Calculated properties

With r2SCAN shifted to the HSE06 gap, we obtain for Nb2AcCsO7 [P4/mmm] a refractive index n (λ → ∞) of 2.02, a high-frequency relative permittivity of 4.09, a RI at 589 nm of 2.07, a Δn (long-wavelength limit) of 0.044, an optical birefringence at 589 nm of 0.038 and an Abbe number (νd) of 31.